Relaxed structures from a DFT study of these cases:
- dicarbonyl(cyclopentadienyl)(ethyl)ruthenium adsorbed on a full inhibitor layer of acetylacetone (enol) (bound by Hacac → C5H7O2* + ½ H2; 3.4 per nm²) on bare TiN(100)
- the reaction RuCpEt(CO)2 → Ru(C5H5)Et(CO)* + CO* (RuCpEt(CO)2 = dicarbonyl(cyclopentadienyl)(ethyl)ruthenium) at a full inhibitor layer of acetylacetone (enol) (bound by Hacac → C5H7O2* + ½ H2; 3.4 per nm²) on bare TiN(100)
- the reaction [C5H7O2]* + RuCpEt(CO)2 → Et* + [C5H7O2]Ru(C5H5)(CO)2* (RuCpEt(CO)2 = dicarbonyl(cyclopentadienyl)(ethyl)ruthenium) at a full inhibitor layer of acetylacetone (enol) (bound by Hacac → C5H7O2* + ½ H2; 3.4 per nm²) on bare TiN(100)
- the reaction RuCpEt(CO)2 → Ru(C5H5)(CO)2* + Et* (RuCpEt(CO)2 = dicarbonyl(cyclopentadienyl)(ethyl)ruthenium) at a full inhibitor layer of acetylacetone (enol) (bound by Hacac → C5H7O2* + ½ H2; 3.4 per nm²) on bare TiN(100)
- dicarbonyl(cyclopentadienyl)(ethyl)ruthenium adsorbed on a full inhibitor layer of acetylacetone (enol) (bound by Hacac → C5H7O2* + ½ H2; 3.4 per nm²), less one molecule per cell, on bare TiN(100)
- the reaction RuCpEt(CO)2 → Ru(C5H5)(CO)2* + Et* (RuCpEt(CO)2 = dicarbonyl(cyclopentadienyl)(ethyl)ruthenium) at a full inhibitor layer of acetylacetone (enol) (bound by Hacac → C5H7O2* + ½ H2; 3.4 per nm²), less one molecule per cell, on bare TiN(100)
- the reaction RuCpEt(CO)2 → Ru(C5H5)Et(CO)* + CO* (RuCpEt(CO)2 = dicarbonyl(cyclopentadienyl)(ethyl)ruthenium) at a full inhibitor layer of acetylacetone (enol) (bound by Hacac → C5H7O2* + ½ H2; 3.4 per nm²), less one molecule per cell, on bare TiN(100)
- the reaction [C5H7O2]* + RuCpEt(CO)2 → [C5H7O2]Ru(C5H5)Et(CO)* + CO (RuCpEt(CO)2 = dicarbonyl(cyclopentadienyl)(ethyl)ruthenium) at a full inhibitor layer of acetylacetone (enol) (bound by Hacac → C5H7O2* + ½ H2; 3.4 per nm²), less one molecule per cell, on bare TiN(100)

They can include metastable forms and reference structures, such as a clean host or a free molecule. Learned potentials proposed many of the starting structures, and made any amorphous part.

A slab (C34H45N80O12RuTi80), relaxed in r2SCAN+rVV10 with the first 80 atoms held:
252
Lattice="13.3585 0 0 0 13.3585 0 0 0 27.5" pbc="T T F"
N 0 0 6
N 6.679 0 6
Ti 4.676 0.668 6
Ti 11.355 0.668 6
N 2.672 1.336 6
N 9.351 1.336 6
Ti 0.668 2.004 6
Ti 7.347 2.004 6
N 5.343 2.672 6
N 12.023 2.672 6
Ti 3.34 3.34 6
Ti 10.019 3.34 6
N 1.336 4.008 6
N 8.015 4.008 6
Ti 6.011 4.676 6
Ti 12.691 4.676 6
N 4.008 5.343 6
N 10.687 5.343 6
Ti 2.004 6.011 6
Ti 8.683 6.011 6
N 0 6.679 6
N 6.679 6.679 6
Ti 4.676 7.347 6
Ti 11.355 7.347 6
N 2.672 8.015 6
N 9.351 8.015 6
Ti 0.668 8.683 6
Ti 7.347 8.683 6
N 5.343 9.351 6
N 12.023 9.351 6
Ti 3.34 10.019 6
Ti 10.019 10.019 6
N 1.336 10.687 6
N 8.015 10.687 6
Ti 6.011 11.355 6
Ti 12.691 11.355 6
N 4.008 12.023 6
N 10.687 12.023 6
Ti 2.004 12.691 6
Ti 8.683 12.691 6
Ti 0 0 8.112
Ti 6.679 0 8.112
N 4.676 0.668 8.112
N 11.355 0.668 8.112
Ti 2.672 1.336 8.112
Ti 9.351 1.336 8.112
N 0.668 2.004 8.112
N 7.347 2.004 8.112
Ti 5.343 2.672 8.112
Ti 12.023 2.672 8.112
N 3.34 3.34 8.112
N 10.019 3.34 8.112
Ti 1.336 4.008 8.112
Ti 8.015 4.008 8.112
N 6.011 4.676 8.112
N 12.691 4.676 8.112
Ti 4.008 5.343 8.112
Ti 10.687 5.343 8.112
N 2.004 6.011 8.112
N 8.683 6.011 8.112
Ti 0 6.679 8.112
Ti 6.679 6.679 8.112
N 4.676 7.347 8.112
N 11.355 7.347 8.112
Ti 2.672 8.015 8.112
Ti 9.351 8.015 8.112
N 0.668 8.683 8.112
N 7.347 8.683 8.112
Ti 5.343 9.351 8.112
Ti 12.023 9.351 8.112
N 3.34 10.019 8.112
N 10.019 10.019 8.112
Ti 1.336 10.687 8.112
Ti 8.015 10.687 8.112
N 6.011 11.355 8.112
N 12.691 11.355 8.112
Ti 4.008 12.023 8.112
Ti 10.687 12.023 8.112
N 2.004 12.691 8.112
N 8.683 12.691 8.112
N 0 0.001 10.243
N 6.678 0.004 10.242
Ti 4.643 0.661 10.223
Ti 11.321 0.651 10.225
Ti 0.698 2.004 10.229
Ti 7.375 2.011 10.232
N 5.343 2.675 10.238
N 12.022 2.668 10.236
Ti 3.312 3.334 10.235
Ti 9.991 3.329 10.23
Ti 6.04 4.693 10.221
Ti 12.721 4.681 10.213
N 4.007 5.341 10.246
N 10.688 5.338 10.24
Ti 1.983 6.022 10.229
Ti 8.658 6 10.216
Ti 11.376 7.343 10.222
Ti 4.669 7.352 10.237
N 9.359 8.015 10.238
Ti 0.693 8.675 10.228
Ti 7.343 8.658 10.207
N 12.03 9.35 10.238
N 5.339 9.351 10.24
Ti 3.321 10.028 10.229
Ti 10.026 10.047 10.211
N 8.01 10.689 10.238
Ti 5.991 11.359 10.224
Ti 12.696 11.35 10.23
Ti 2.03 12.683 10.227
Ti 8.71 12.705 10.221
N 2.672 1.334 10.27
N 9.351 1.338 10.268
N 1.337 4.01 10.262
N 8.013 4.007 10.261
N -0.001 6.684 10.257
N 6.671 6.682 10.255
N 2.677 8.015 10.271
N 1.333 10.687 10.263
N 4.01 12.018 10.261
N 10.694 12.021 10.26
Ti 5.339 2.674 12.212
Ti 12.012 2.669 12.207
Ti 10.685 5.349 12.219
Ti 4.008 5.356 12.228
Ti 9.35 8.019 12.217
Ti 5.351 9.346 12.227
Ti 12.021 9.353 12.223
Ti 8.022 10.68 12.216
Ti 13.356 13.348 12.219
Ti 6.68 13.351 12.218
N 4.7 0.674 12.328
N 11.377 0.672 12.334
N 0.65 1.993 12.338
N 7.329 1.998 12.344
N 5.987 4.675 12.316
N 12.665 4.668 12.298
N 2.017 6.005 12.317
N 8.708 6.025 12.324
N 4.675 7.346 12.35
N 0.653 8.687 12.304
N 7.36 8.702 12.33
N 3.356 10.01 12.306
N 10.013 9.998 12.341
N 12.688 11.353 12.329
N 1.991 12.696 12.304
N 8.662 12.68 12.325
Ti 2.673 1.326 12.429
Ti 9.35 1.33 12.428
N 3.354 3.352 12.369
N 10.035 3.355 12.361
Ti 1.34 3.995 12.385
Ti 8.022 4.008 12.389
Ti 0.012 6.673 12.38
Ti 6.705 6.681 12.389
N 11.335 7.351 12.351
Ti 2.673 8.025 12.44
Ti 1.342 10.687 12.42
N 6.038 11.345 12.353
Ti 4.007 12.021 12.408
Ti 10.679 12.022 12.416
O 2.776 1.246 14.428
O 9.449 1.278 14.415
O 1.035 4.086 14.4
O 7.75 4.189 14.399
O 13.286 6.679 14.379
O 6.715 6.807 14.394
O 2.554 8.07 14.412
O 1.341 10.698 14.365
O 4.042 12.02 14.368
O 10.64 11.987 14.387
H 5.464 2.314 14.832
H 12.168 2.082 14.868
H 0.527 1.755 15.149
C 0.026 3.842 15.129
H 7.146 1.88 15.154
C 6.761 3.991 15.17
C 12.567 6.192 15.305
H 11.096 7.717 15.305
C 13.057 2.401 15.431
C 6.35 2.568 15.432
C 6.12 6.382 15.429
C 3.278 1.246 15.596
C 9.826 1.207 15.626
C 2.052 8.089 15.581
C 1.275 10.479 15.612
C 10.664 12.2 15.636
C 4.306 12.312 15.571
C 12.545 4.838 15.658
H 2.197 5.961 15.691
H 4.644 7.881 15.652
H 9.732 3.327 15.812
H 3.188 3.371 15.784
C 6.035 5.027 15.781
H 5.863 10.882 15.831
O 8.629 8.635 15.869
C 11.706 7.174 16.033
H 11.782 10.413 16.018
H 0.089 12.216 15.996
C 10.353 0.066 16.242
C 3.991 0.182 16.17
C 1.523 9.232 16.202
C 5.446 7.441 16.252
C 3.06 2.491 16.418
H 11.808 4.527 16.389
C 2.106 6.807 16.372
C 4.979 11.233 16.372
H 12.793 2.26 16.482
H 6.044 2.414 16.468
C 9.649 2.453 16.458
H 12.348 7.917 16.517
H 6.158 8.24 16.463
H 4.296 10.381 16.454
C 11.022 11.028 16.503
C 0.905 11.66 16.464
H 1.764 12.337 16.512
H 5.345 4.754 16.573
H 10.132 10.409 16.626
H 2.031 2.519 16.785
H 11.062 6.712 16.777
H 8.65 2.468 16.903
H 1.211 6.683 16.983
C 8.718 8.259 16.956
H 8.645 5.043 17.14
H 2.961 6.815 17.051
H 4.312 0.315 17.195
H 5.036 7.067 17.189
H 10.526 0.133 17.309
H 3.729 2.538 17.276
H 10.373 2.503 17.272
H 1.285 9.138 17.256
H 5.267 11.56 17.37
H 11.363 11.329 17.492
H 0.626 11.373 17.477
H 7.764 10.649 17.78
C 8.622 5.38 18.166
H 6.457 5.86 18.454
Ru 8.896 7.592 18.67
H 10.746 5.214 18.826
C 7.455 5.835 18.858
C 7.896 10.587 18.863
C 9.723 5.477 19.048
C 10.392 8.632 18.978
H 8.908 10.933 19.086
H 6.625 8.869 19.16
O 11.37 9.204 19.195
H 7.201 11.306 19.312
C 7.647 9.186 19.392
C 7.848 6.206 20.172
C 9.243 6.003 20.294
H 7.761 9.173 20.479
H 7.201 6.611 20.935
H 9.839 6.192 21.173

A slab (C25H35N80O10Ti80), relaxed in r2SCAN+rVV10 with the first 80 atoms held:
230
Lattice="13.3585 0 0 0 13.3585 0 0 0 25" pbc="T T F"
N 0 0 6
N 6.679 0 6
Ti 4.676 0.668 6
Ti 11.355 0.668 6
N 2.672 1.336 6
N 9.351 1.336 6
Ti 0.668 2.004 6
Ti 7.347 2.004 6
N 5.343 2.672 6
N 12.023 2.672 6
Ti 3.34 3.34 6
Ti 10.019 3.34 6
N 1.336 4.008 6
N 8.015 4.008 6
Ti 6.011 4.676 6
Ti 12.691 4.676 6
N 4.008 5.343 6
N 10.687 5.343 6
Ti 2.004 6.011 6
Ti 8.683 6.011 6
N 0 6.679 6
N 6.679 6.679 6
Ti 4.676 7.347 6
Ti 11.355 7.347 6
N 2.672 8.015 6
N 9.351 8.015 6
Ti 0.668 8.683 6
Ti 7.347 8.683 6
N 5.343 9.351 6
N 12.023 9.351 6
Ti 3.34 10.019 6
Ti 10.019 10.019 6
N 1.336 10.687 6
N 8.015 10.687 6
Ti 6.011 11.355 6
Ti 12.691 11.355 6
N 4.008 12.023 6
N 10.687 12.023 6
Ti 2.004 12.691 6
Ti 8.683 12.691 6
Ti 0 0 8.112
Ti 6.679 0 8.112
N 4.676 0.668 8.112
N 11.355 0.668 8.112
Ti 2.672 1.336 8.112
Ti 9.351 1.336 8.112
N 0.668 2.004 8.112
N 7.347 2.004 8.112
Ti 5.343 2.672 8.112
Ti 12.023 2.672 8.112
N 3.34 3.34 8.112
N 10.019 3.34 8.112
Ti 1.336 4.008 8.112
Ti 8.015 4.008 8.112
N 6.011 4.676 8.112
N 12.691 4.676 8.112
Ti 4.008 5.343 8.112
Ti 10.687 5.343 8.112
N 2.004 6.011 8.112
N 8.683 6.011 8.112
Ti 0 6.679 8.112
Ti 6.679 6.679 8.112
N 4.676 7.347 8.112
N 11.355 7.347 8.112
Ti 2.672 8.015 8.112
Ti 9.351 8.015 8.112
N 0.668 8.683 8.112
N 7.347 8.683 8.112
Ti 5.343 9.351 8.112
Ti 12.023 9.351 8.112
N 3.34 10.019 8.112
N 10.019 10.019 8.112
Ti 1.336 10.687 8.112
Ti 8.015 10.687 8.112
N 6.011 11.355 8.112
N 12.691 11.355 8.112
Ti 4.008 12.023 8.112
Ti 10.687 12.023 8.112
N 2.004 12.691 8.112
N 8.683 12.691 8.112
N 0.001 0.001 10.243
N 6.678 0.005 10.242
Ti 4.64 0.662 10.223
Ti 11.32 0.652 10.225
Ti 0.7 2.004 10.229
Ti 7.376 2.01 10.232
N 5.342 2.675 10.24
N 12.022 2.668 10.236
Ti 3.31 3.336 10.237
Ti 9.989 3.33 10.23
Ti 6.042 4.694 10.224
Ti 12.723 4.682 10.215
N 4.007 5.341 10.248
N 10.688 5.338 10.239
Ti 1.981 6.022 10.232
Ti 8.656 5.999 10.214
Ti 4.672 7.35 10.234
Ti 11.378 7.341 10.222
N 9.359 8.014 10.234
Ti 0.693 8.674 10.228
Ti 7.342 8.657 10.206
N 12.03 9.35 10.237
N 5.339 9.352 10.239
Ti 3.321 10.029 10.228
Ti 10.027 10.047 10.208
N 8.01 10.689 10.236
Ti 5.99 11.361 10.223
Ti 12.696 11.35 10.231
Ti 2.031 12.682 10.23
Ti 8.712 12.706 10.22
N 2.672 1.334 10.27
N 9.351 1.338 10.268
N 1.336 4.01 10.264
N 8.013 4.006 10.26
N -0.001 6.684 10.261
N 6.671 6.682 10.257
N 2.678 8.015 10.268
N 1.333 10.687 10.265
N 4.01 12.019 10.263
N 10.695 12.021 10.259
Ti 5.338 2.674 12.214
Ti 12.012 2.669 12.208
Ti 10.683 5.348 12.219
Ti 4.009 5.356 12.232
Ti 9.351 8.017 12.208
Ti 5.353 9.346 12.224
Ti 12.02 9.352 12.221
Ti 8.021 10.683 12.209
Ti 13.355 13.347 12.219
Ti 6.679 13.352 12.218
N 4.699 0.675 12.327
N 11.377 0.67 12.332
N 0.65 1.996 12.335
N 7.328 1.996 12.341
N 5.986 4.675 12.32
N 12.662 4.672 12.298
N 2.016 6.006 12.323
N 8.708 6.024 12.319
N 4.681 7.346 12.342
N 11.332 7.352 12.348
N 0.655 8.683 12.301
N 7.361 8.703 12.33
N 3.358 10.011 12.301
N 10.013 9.995 12.338
N 12.689 11.352 12.331
N 1.989 12.695 12.309
N 8.662 12.68 12.324
Ti 2.671 1.327 12.433
Ti 9.355 1.328 12.432
N 3.352 3.353 12.369
N 10.035 3.353 12.357
Ti 1.338 3.999 12.39
Ti 8.022 4.004 12.391
Ti 0.01 6.677 12.393
Ti 6.703 6.68 12.399
Ti 2.68 8.024 12.433
Ti 1.342 10.683 12.426
N 6.038 11.345 12.352
Ti 4.006 12.021 12.413
Ti 10.682 12.022 12.415
O 2.758 1.263 14.425
O 9.466 1.284 14.419
O 0.998 4.112 14.403
O 7.755 4.162 14.376
O 13.234 6.722 14.403
O 6.762 6.83 14.412
O 2.623 8.075 14.386
O 1.336 10.639 14.373
O 4.035 12.033 14.37
O 10.611 11.98 14.379
H 12.086 2.132 14.809
H 5.433 2.399 14.833
H 0.442 1.767 15.094
C 13.338 3.865 15.118
H 7.083 1.872 15.179
C 6.804 4.003 15.203
C 12.529 6.219 15.334
C 12.981 2.422 15.382
H 11.004 7.697 15.375
C 6.322 2.6 15.451
C 6.315 6.419 15.525
C 3.223 1.248 15.608
C 2.208 8.077 15.588
C 1.271 10.407 15.618
C 10.463 12.113 15.632
C 4.259 12.318 15.583
C 9.743 1.157 15.652
C 12.512 4.86 15.67
H 3.189 3.373 15.828
H 1.809 6.015 15.84
H 9.697 3.279 15.895
C 6.192 5.067 15.88
H 5.837 10.915 15.867
H 5.132 8.129 15.996
H 13.256 12 15.993
C 11.661 7.186 16.086
H 11.546 10.329 16.104
C 3.915 0.175 16.189
C 1.625 9.188 16.217
H 3.439 6.473 16.278
C 2.396 6.79 16.34
H 9.802 10.195 16.269
C 10.14 13.317 16.266
H 12.707 2.265 16.428
C 2.99 2.487 16.434
H 11.781 4.542 16.403
H 4.265 10.378 16.448
C 10.655 10.86 16.445
C 4.933 11.242 16.389
C 9.589 2.387 16.512
H 5.99 2.454 16.48
C 5.883 7.499 16.478
H 12.302 7.953 16.53
C 0.779 11.552 16.46
H 1.553 12.325 16.487
H 1.94 2.546 16.731
H 6.746 8.137 16.689
H 5.591 4.828 16.751
H 11.062 6.711 16.861
H 8.59 2.416 16.956
H 4.207 0.297 17.225
H 10.311 2.395 17.33
H 3.602 2.5 17.336
H 1.429 9.096 17.279
H 10.197 13.329 17.348
H 2.095 6.863 17.385
H 5.491 7.109 17.416
H 5.189 11.566 17.397
H 10.727 11.058 17.513
H 0.544 11.253 17.482

A slab (C34H45N80O12RuTi80), relaxed in r2SCAN+rVV10 with the first 80 atoms held:
252
Lattice="13.3585 0 0 0 13.3585 0 0 0 27.5" pbc="T T F"
N 0 0 6
N 6.679 0 6
Ti 4.676 0.668 6
Ti 11.355 0.668 6
N 2.672 1.336 6
N 9.351 1.336 6
Ti 0.668 2.004 6
Ti 7.347 2.004 6
N 5.343 2.672 6
N 12.023 2.672 6
Ti 3.34 3.34 6
Ti 10.019 3.34 6
N 1.336 4.008 6
N 8.015 4.008 6
Ti 6.011 4.676 6
Ti 12.691 4.676 6
N 4.008 5.343 6
N 10.687 5.343 6
Ti 2.004 6.011 6
Ti 8.683 6.011 6
N 0 6.679 6
N 6.679 6.679 6
Ti 4.676 7.347 6
Ti 11.355 7.347 6
N 2.672 8.015 6
N 9.351 8.015 6
Ti 0.668 8.683 6
Ti 7.347 8.683 6
N 5.343 9.351 6
N 12.023 9.351 6
Ti 3.34 10.019 6
Ti 10.019 10.019 6
N 1.336 10.687 6
N 8.015 10.687 6
Ti 6.011 11.355 6
Ti 12.691 11.355 6
N 4.008 12.023 6
N 10.687 12.023 6
Ti 2.004 12.691 6
Ti 8.683 12.691 6
Ti 0 0 8.112
Ti 6.679 0 8.112
N 4.676 0.668 8.112
N 11.355 0.668 8.112
Ti 2.672 1.336 8.112
Ti 9.351 1.336 8.112
N 0.668 2.004 8.112
N 7.347 2.004 8.112
Ti 5.343 2.672 8.112
Ti 12.023 2.672 8.112
N 3.34 3.34 8.112
N 10.019 3.34 8.112
Ti 1.336 4.008 8.112
Ti 8.015 4.008 8.112
N 6.011 4.676 8.112
N 12.691 4.676 8.112
Ti 4.008 5.343 8.112
Ti 10.687 5.343 8.112
N 2.004 6.011 8.112
N 8.683 6.011 8.112
Ti 0 6.679 8.112
Ti 6.679 6.679 8.112
N 4.676 7.347 8.112
N 11.355 7.347 8.112
Ti 2.672 8.015 8.112
Ti 9.351 8.015 8.112
N 0.668 8.683 8.112
N 7.347 8.683 8.112
Ti 5.343 9.351 8.112
Ti 12.023 9.351 8.112
N 3.34 10.019 8.112
N 10.019 10.019 8.112
Ti 1.336 10.687 8.112
Ti 8.015 10.687 8.112
N 6.011 11.355 8.112
N 12.691 11.355 8.112
Ti 4.008 12.023 8.112
Ti 10.687 12.023 8.112
N 2.004 12.691 8.112
N 8.683 12.691 8.112
N 13.355 0.001 10.242
Ti 4.64 0.658 10.222
Ti 11.315 0.651 10.225
Ti 0.7 2.004 10.227
Ti 7.382 2.009 10.232
N 5.343 2.672 10.241
N 12.021 2.667 10.237
Ti 3.31 3.335 10.234
Ti 9.99 3.336 10.229
Ti 6.043 4.687 10.22
Ti 12.723 4.681 10.215
N 4.008 5.341 10.244
N 10.689 5.341 10.24
Ti 1.979 6.023 10.229
Ti 8.654 5.999 10.211
Ti 4.674 7.35 10.231
Ti 11.38 7.343 10.221
N 9.359 8.016 10.241
Ti 0.699 8.672 10.223
Ti 7.351 8.686 10.226
N 5.339 9.353 10.244
N 12.024 9.351 10.237
Ti 3.32 10.034 10.228
Ti 9.995 10.059 10.233
N 8.009 10.69 10.208
Ti 12.698 11.347 10.228
Ti 6.021 11.35 10.247
Ti 2.024 12.684 10.227
Ti 8.699 12.678 10.249
N 6.678 0.004 10.251
N 2.672 1.334 10.269
N 9.35 1.334 10.27
N 1.336 4.01 10.262
N 8.013 4.006 10.259
N -0.001 6.684 10.259
N 6.673 6.685 10.255
N 2.681 8.015 10.266
N 1.333 10.687 10.264
N 4.014 12.019 10.261
N 10.693 12.021 10.267
Ti 6.674 0.001 12.23
Ti 5.337 2.675 12.213
Ti 12.012 2.67 12.207
Ti 10.688 5.35 12.219
Ti 4.01 5.355 12.225
Ti 9.356 8.01 12.215
Ti 5.342 9.343 12.23
Ti 12.019 9.351 12.22
Ti 13.356 13.349 12.218
N 4.697 0.677 12.33
N 11.378 0.672 12.336
N 0.651 1.995 12.333
N 7.33 1.999 12.347
N 5.986 4.672 12.319
N 12.664 4.671 12.3
N 2.018 6.005 12.312
N 8.709 6.024 12.313
N 4.68 7.343 12.341
N 0.657 8.683 12.294
N 7.349 8.671 12.312
N 3.353 10.012 12.303
N 10.042 9.988 12.333
Ti 8.014 10.676 12.328
N 6.002 11.357 12.338
N 12.692 11.352 12.326
N 1.986 12.694 12.305
N 8.673 12.707 12.322
Ti 2.67 1.328 12.428
Ti 9.355 1.321 12.446
N 3.354 3.353 12.365
N 10.037 3.356 12.355
Ti 1.34 4 12.39
Ti 8.024 4.007 12.393
Ti 0.01 6.677 12.395
Ti 6.703 6.69 12.404
N 11.335 7.35 12.351
Ti 2.676 8.02 12.431
Ti 1.339 10.681 12.43
Ti 4.008 12.021 12.411
Ti 10.689 12.021 12.424
O 2.76 1.268 14.416
O 9.478 1.265 14.431
O 1.031 4.123 14.386
O 7.791 4.195 14.376
O 13.263 6.731 14.396
O 6.764 6.824 14.399
O 2.617 8.054 14.377
O 1.343 10.636 14.373
O 4.036 12.035 14.382
O 10.67 11.969 14.392
C 8.015 10.612 14.454
H 12.171 2.144 14.85
H 5.546 2.406 14.913
C 0.045 3.884 15.147
H 0.522 1.79 15.152
H 7.203 1.909 15.242
C 6.882 4.032 15.247
C 13.057 2.444 15.431
C 12.638 6.247 15.39
C 6.434 2.626 15.522
C 6.31 6.438 15.522
C 9.855 1.183 15.644
C 3.314 1.307 15.563
H 11.146 7.752 15.609
C 2.299 8.107 15.605
C 1.41 10.456 15.628
O 8.028 10.561 15.598
C 10.704 12.176 15.644
C 4.327 12.366 15.567
H 3.286 3.437 15.713
C 12.615 4.888 15.733
H 5.051 8.12 15.848
H 5.385 10.528 15.815
H 9.78 3.309 15.861
C 6.268 5.095 15.928
H 3.385 6.318 16.034
H 11.912 10.448 15.997
H 0.192 12.164 16.045
C 4.052 0.265 16.131
H 1.652 6.18 16.229
C 11.887 7.238 16.23
C 1.793 9.253 16.238
C 10.381 0.035 16.254
C 3.114 2.571 16.356
C 2.503 6.846 16.397
C 5.78 7.525 16.405
C 4.959 11.315 16.434
H 12.776 2.295 16.475
C 9.69 2.422 16.489
H 11.933 4.588 16.518
C 11.111 11.001 16.491
C 1.05 11.644 16.476
H 1.885 12.351 16.467
H 6.12 2.482 16.557
H 12.594 8.001 16.572
H 10.256 10.326 16.592
H 2.076 2.638 16.69
H 6.599 8.2 16.683
H 5.681 4.857 16.807
H 8.694 2.441 16.938
H 4.409 0.42 17.142
H 11.399 6.78 17.088
H 4.201 10.863 17.08
H 5.731 11.733 17.082
H 3.761 2.614 17.231
H 10.546 0.096 17.323
H 10.415 2.451 17.302
H 5.323 7.154 17.321
H 9.035 7.346 17.292
H 1.706 9.209 17.317
H 2.594 7.039 17.466
H 11.423 11.3 17.491
H 0.84 11.371 17.51
H 8.359 11.514 17.921
C 8.979 7.657 18.326
H 10.821 8.931 18.578
H 7.135 6.637 19.024
C 9.925 8.511 19.006
Ru 7.93 9.548 19.008
C 8.421 11.533 19.041
C 7.981 7.272 19.238
H 7.93 0.287 19.265
C 6.128 9.811 19.292
H 9.478 11.682 19.294
H 6.529 12.564 19.284
O 4.992 9.819 19.534
C 7.573 12.66 19.591
C 9.459 8.699 20.328
C 8.223 7.977 20.461
H 7.588 12.657 20.684
H 9.928 9.289 21.1
H 7.628 7.913 21.359
